Simulation summary

1. Pd-Pt-In compound PdPtIn (space group P21/m, #11): r2SCAN meta-GGA imaginary part of the interband dielectric function at 3 eV 9.1, imaginary part of the interband dielectric function at 5 eV 6.0
2. MnZr4S8 (space group F-43m): r2SCAN meta-GGA (remark: metallic, and in good metals electrons carry most of the heat) B/G ratio 2.62, speed of longitudinal sound waves 4.85 km s⁻¹, transverse speed of sound 2.44 km s⁻¹, average sound velocity 2.74 km s⁻¹, θ_Debye 288 K, minimum lattice contribution to the thermal conductivity 0.68 W/(m K)